Calculated properties

According to DFT (r2SCAN), Y2IrCu in P4/mmm has an ε′(633 nm) of -1.8 and an ε_2 at 633 nm of 12.
According to DFT (r2SCAN), Li2AgGe in R-3m has an ε′(633 nm) of -7.3 and an ε_2 at 633 nm of 6.9.